First-principles data

Within PBE+D3(BJ), Hg substituting for In (site 1 of 3) in In3GaTe2Se2 (P3m1) (16.7% Hg) is found to have a calculated E_LUMO − E_HOMO of 0.000 eV.

A neutral missing Mo atom in hexagonal MoWS2Se2 (P-6m2) (24-atom supercell, -1.5% in-plane biaxial strain, (0001)-oriented in the ordered crystal's frame) was studied in HSE06 hybrid DFT, where its calculated E_LUMO − E_HOMO equals 0.173 eV.

Zn on the In site (site 2 of 2) in rhombohedral Ga2InAs3 (R3) (site fraction 1/4) was studied in RPBE, where its calculated E_LUMO − E_HOMO equals 0.000 eV.

Pb on the In site (site 3 of 4) in rhombohedral In4P3As (R3m) (site fraction 1/16) was studied in DFT (PBEsol), where its calculated E_LUMO − E_HOMO equals 0.000 eV.